## Mo4Zr (I4/m), on the lattice of Ta4Zr
DFT-PBEsol results
near-Fermi-level density of states (DOS, window half-width ≈ 0.2 eV): 0.647 states/eV per atom

## PtMo2Si2 (C2/m)
MS1 results
near-Fermi-level density of states (DOS, window half-width ≈ 0.2 eV): 0.759 states/eV per atom

## monoclinic Cu7Sn3 (C2/m, #12), ε_[001] = -1.5%, uniaxial
DFT (LDA) results
near-Fermi-level density of states (DOS, window half-width ≈ 0.2 eV): 0.307 states/eV per atom

## monoclinic VMoSe4 (Cm, #8)
optB88-vdW results
near-Fermi-level density of states (DOS, window half-width ≈ 0.2 eV): 0.634 states/eV per atom

## tetragonal BaRhCoSn2 (P4/nmm, #129), with the lattice vectors of BaRhIrSn2
DFT-PBEsol results
remark: doubtful
near-Fermi-level density of states (DOS, window half-width ≈ 0.2 eV): 0.886 states/eV per atom

## tetragonal La2TiZnAs2O2 (P-4m2, #115)
AM05 results
near-Fermi-level density of states (DOS, window half-width ≈ 0.2 eV): 0.550 states/eV per atom

## V4Mo3Os2 (P-3m1), at 8 GPa
MS1 results
near-Fermi-level density of states (DOS, window half-width ≈ 0.2 eV): 0.555 states/eV per atom

## Pt3Al (Pm-3m), +0.8% biaxial strain in the (110) plane
DFT (LDA) results
near-Fermi-level density of states (DOS, window half-width ≈ 0.2 eV): 0.682 states/eV per atom
avg. Fermi velocity v_F: 3.808 10⁵ m/s
E(ε) − E(0): 2.693 meV atom⁻¹
half-trace of the in-plane stress tensor (compression negative): 3.694 GPa